Computed values

Sn$_2$TaNbO$_7$ (Cm, #8), uniaxial strain ε = +3% along [001]; GGA-PBEsol (remark: without LO-TO splitting); highest Γ-point phonon frequency: 817 cm^-1
Al$_4$NAs$_2$Sb (I$\bar{4}$, #82); r²SCAN (remark: without LO-TO splitting); highest Γ-point phonon frequency: 558 cm^-1